* O₂ on adsorbate-free Pd(111): the mean of r²SCAN and BEEF-vdW O2 dissociation barrier 0.00 eV, O2 dissociative adsorption energy -2.33 eV, work function before O2 arrives 5.37 eV
* oxygen on a monolayer of Ru on Re on Tc(0001) at +2.2% strain: the mean of r²SCAN and BEEF-vdW O adsorption energy at 1/4 ML -3.05 eV, energy of swapping the top two layers under oxygen -0.078 eV/atom
* Σ5(210) grain boundary in Cu (second structure) with C at interstitial site 2 and O substituted at the loose site: PET-MAD (a learned potential, grain ang: 15, relaxed ang: 10) segregation energy per defect -0.7 eV, boundary energy 0.27 J/m², excess volume 0.849 Å
* single O hop via Si⁰-Si²⁺-O (Si(001)/SiO₂ interface, model B, entry #35, r(Si-Si) = 2.42 Å, θ(Si-O-Si) = 145°, q = +1): r²SCAN (CP2K, relaxed, arrangements: 3, mesh: 1, test path: True) migration barrier 6.41 eV
* a (11-23) grain boundary in Ru with C in hole 1: r²SCAN segregation energy per defect -1.23 eV, boundary energy 1.16 J/m², excess volume 0.458 Å, specific resistance 0.678 fΩ m²
* insertion reaction of SiHCl with the FH₂Si–NH₂ σ bond: CCSD(T) (PySCF, basis: def2-TZVPD) insertion barrier -21.41 kJ/mol
* a Σ13(510) grain boundary in W with B in hole 1: r²SCAN (our DFT code, on a learned potential's structure, mesh ang: 28, transmission mesh ang: 130) specific resistance 1.051 fΩ m²
* O-decorated (101̄2) grain boundary of Ru (interstitial site no. 1): r²SCAN (our DFT code, on a learned potential's structure, mesh ang: 32) segregation energy per defect -1.93 eV